{"formula": "LuCu6Se8", "sg": "Fm-3m", "xc": "GGA-PBEsol", "νH": 0.412, "longitudinal sound speed in the polycrystalline material [km/s]": 3.850, "transverse elastic wave velocity in the polycrystal [km/s]": 1.488, "ΘD (elastic) [K]": 170.9}
{"formula": "Sc6GaSi", "sg": "P-6m2", "xc": "GGA-PBEsol", "atomic volume [A^3/atom]": 19.7}